Calculated properties

* TiSn2S2Te2Se2 (C2/m): r2SCAN-L (remark: doubtful: it includes the strain energy of another functional's geometry) enthalpy of mixing ΔH_mix from the C2/m end members TiSn2S2Se4 and TiSn2S2Te4 4.971 meV per atom